First-principles data

1. Pd6Cu2Ge (space group P-62m), neutral Cu-on-Pd antisite (13-fold site), 27-atom cell: r2SCAN meta-GGA DOS within ~0.4 eV of E_F 0.475 states/eV per atom
2. tetragonal CaAuCuGe2 (space group I-4m2), neutral Au vacancy defect, supercell size: 25 atoms: r²SCAN+SOC DOS within ~0.4 eV of E_F 0.358 states/eV per atom
3. tetragonal RuCuAl4 (space group I4/mmm), neutral Al on the Ru site, supercell size: 24 atoms: HSE06 hybrid DFT DOS within ~0.4 eV of E_F 0.313 states/eV per atom
4. tetragonal RuPtAl2 (space group P4/mmm): optB86b-vdW DOS within ~0.4 eV of E_F 0.197 states/eV per atom
5. tetragonal Sr5Ge2Si (space group I4/mcm): HSE06 hybrid DFT DOS within ~0.4 eV of E_F 0.340 states/eV per atom
6. filled skutterudite SrPt4Ge12, Si dopant on a Ge site, 1-in-24 replacement: N12 DOS within ~0.4 eV of E_F 0.476 states/eV per atom
7. hexagonal TiPdGe (space group P-62m), Nb dopant on a Pd site, 5.56% Nb-doped: HSE06 hybrid DFT DOS within ~0.4 eV of E_F 0.370 states/eV per atom
8. tetragonal Mg3CrPt12 (space group P4/mmm), Co dopant on a Pt site (site 3 of 5), 1-in-24 replacement: r2SCAN meta-GGA (remark: doubtful: the cell isn't fully relaxed) DOS within ~0.4 eV of E_F 0.784 states/eV per atom, spin polarization near E_F 9.85 %, net spin magnetization integrated over the cell 7.89 μB, maximum local spin moment 3.119 μB
9. tetragonal Ti3IrO (space group I4/mcm): r2SCAN meta-GGA DOS within ~0.4 eV of E_F 0.711 states/eV per atom
10. orthorhombic Zr2PdPtGe2 (space group Pmc2_1): GGA-PBEsol DOS within ~0.4 eV of E_F 0.297 states/eV per atom, mixing energy relative to ZrPtGe and ZrPdGe in the Pnma structure -4.480 meV/atom
11. TaSi2 (space group P3112), Al substituting for Ta, 1 in 9: r²SCAN+SOC (remark: doubtful: the average over energy may be far from the value at the Fermi level itself, and can even change the other way) DOS within ~0.4 eV of E_F 0.265 states/eV per atom
12. RhPdBi4 (space group P4/mmm), Cd substituting for Bi, 1 in 16: BEEF-vdW DOS within ~0.4 eV of E_F 0.514 states/eV per atom
13. cubic MnRh2Ga (space group Fm-3m), Ni dopant on a Mn site, 12.5% Ni-doped: r²SCAN+rVV10 DOS within ~0.4 eV of E_F 0.529 states/eV per atom, spin polarization near E_F 55.74 %, net spin magnetization integrated over the cell 32.88 μB, maximum local spin moment 3.837 μB
14. trigonal TiTaNb (space group P3m1), neutral Ta on the Nb site, supercell size: 27 atoms: GGA-PBEsol DOS within ~0.4 eV of E_F 1.441 states/eV per atom
15. tetragonal CaCu2P2 (space group I4/mmm): N12 DOS within ~0.4 eV of E_F 0.288 states/eV per atom
16. tetragonal Sc3Pd2Ni (space group P4/mmm): DFT-LDA DOS within ~0.4 eV of E_F 0.729 states/eV per atom
17. trigonal Pt3Pd3Ge2Si (space group P3), neutral Si on the Ge site (3-fold site), supercell size: 27 atoms: HSE06 hybrid DFT DOS within ~0.4 eV of E_F 0.147 states/eV per atom
18. hexagonal GdAl3C3 (space group P6_3/mmc), neutral Al vacancy defect (3-fold site), supercell size: 42 atoms: GGA-PBEsol DOS within ~0.4 eV of E_F 0.230 states/eV per atom, spin polarization near E_F 26.22 %, net spin magnetization integrated over the cell 39.08 μB, maximum local spin moment 6.869 μB
19. tetragonal Ag12Zn3Ga (space group P4/mmm), neutral C interstitial, supercell size: 32 atoms: HSE12s (remark: doubtful) DOS within ~0.4 eV of E_F 0.222 states/eV per atom
20. PdPtCo2Ge2 (space group P4mm), neutral Co-on-Pt antisite, 24-atom cell: HISS DOS within ~0.4 eV of E_F 0.238 states/eV per atom, spin polarization near E_F 13.48 %, net spin magnetization integrated over the cell 14.34 μB, maximum local spin moment 2.210 μB
21. C54-titanium disilicide, Pb dopant on a Si site, 1-in-24 replacement: HSE06 hybrid DFT DOS within ~0.4 eV of E_F 0.287 states/eV per atom
22. rhombohedral In2CS (space group R-3m): GGA-PBEsol DOS within ~0.4 eV of E_F 0.287 states/eV per atom
23. tetragonal ordered Zr0.5Ti1.5Ru (space group P4/mmm): r2SCAN meta-GGA DOS within ~0.4 eV of E_F 0.713 states/eV per atom
24. Hf2ZrFe9 (space group R-3m), neutral Hf vacancy, 36-atom cell: GGA-PBEsol DOS within ~0.4 eV of E_F 1.073 states/eV per atom, spin polarization near E_F -7.18 %, net spin magnetization integrated over the cell 39.11 μB, maximum local spin moment 1.847 μB